Computed values

Within r²SCAN, cation-ordered rock-salt lithium orthoniobate is found to have a largest ωLO among the polar modes of 830 cm^-1.

Within r²SCAN and r²SCAN+rVV10, K3BP2 (C2/c, no. 15) is found to have a largest ωLO among the polar modes of 1179 cm^-1.